DFT results

| Crystal | Space group | Method | Remark | Formation energy [eV/atom] |
|---|---|---|---|---|
| Sr₂As₂O₂S₃ | No. 12 | HSE06 | - | -1.5 |
| Be₂Cd₂HgS₅ | No. 160 | PET-OMat-S+D3(BJ) (machine-learned potential) | - | -0.6 |
| RbNa2AgS2 | Pnnm | r²SCAN | - | -1.0 |
| YIn₂S₃ | No. 164 | LDA | doubtful: it includes the strain energy of another functional's geometry | -1.1 |
| Zr₃WIn₂C₂ | No. 156 | PBEsol | - | -0.6 |
| ScTiSi | No. 129 | HSE06 | doubtful: it includes the strain energy of another functional's geometry | -0.8 |
| Zr3Nb3N4 | R32 | HSE06 | - | -1.3 |
| CuGaSTe | No. 24 | r2SCAN+D3(BJ)-ATM | - | -0.5 |